Simulation summary

With DFT-LDA, we obtain for SnCd<sub>3</sub>Se<sub>2</sub>Te<sub>2</sub> (Pm, #6) (in the unit cell of SnGe<sub>3</sub>Se<sub>2</sub>Te<sub>2</sub>) a density of states within about 0.2 eV of the Fermi level of 0.255 states/eV per atom. With DFT (PBE), we obtain for TiVC<sub>2</sub> (R-3m, #166) a density of states within about 0.2 eV of the Fermi level of 0.425 states/eV per atom and a mean Fermi velocity of 4.022 10⁵ m/s. With r2SCAN meta-GGA, we obtain for K2OsMoO6 (P4/mmm) a density of states within about 0.2 eV of the Fermi level of 0.268 states/eV per atom. With DFT (PBE), we obtain for PdAg2ZnAl4 (Amm2) (+1.6% biaxial strain in the (010) plane) a density of states within about 0.2 eV of the Fermi level of 0.267 states/eV per atom.